Calculated properties

TiTe₂ in P6₃mc, hexagonal, two-dimensional crystal, number of layers: 4 by HSE06+D3(BJ) -> density of states N(E) averaged over approximately EF ± 0.2 eV 0.311 states/eV per atom
ordered KInAs₀.₂₅P₀.₇₅ in P1, triclinic by r2SCAN+D3(BJ) -> formation energy -0.5 eV atom⁻¹
Mn₂CoAl₂B₂ in Cmmm, orthorhombic, (1 0 0) face, film thickness 4.3 Å by r²SCAN -> average nearest-neighbor distance 2.116 angstrom, slab thickness d between the centres of the outermost atoms 3.166 angstrom, minimum nearest-neighbour distance 1.758 angstrom
K₂SrCd₂O₄ in C2/m, monoclinic, (0 1 0) face, film thickness 3.7 Å by HSE06 -> average nearest-neighbor distance 2.177 angstrom, slab thickness d between the centres of the outermost atoms 2.303 angstrom, minimum nearest-neighbour distance 2.022 angstrom